Calculated properties

With r2SCAN+U, we obtain for Co2F3 (C2/c) a mass per unit volume of 4.97 g/cm^3 and a decomposition energy ΔEd (compound minus competing phases) of 417 meV atom⁻¹. Calculations on Si3As4 (P-43m) with AFQMC on cohesion (against r2SCAN) yield an AFQMC correction to the cohesive energy of 0.05 eV per atom.